Computed values

CsPuCO5 (P63/mmc) by mBEEF => magnetic moment 0.38 μ_B/atom
GaRu2Ti (Fm-3m, No. 225), on the lattice of TiCo2Ga by GAM => density of states within about 0.2 eV of the Fermi energy 0.860 states/eV per atom, mean Fermi velocity ⟨v_F⟩ 3.338 10⁵ m/s, VRH shear modulus G 153.1 GPa, E_Hill 401.9 GPa, C11 507.1 GPa, C12 281.9 GPa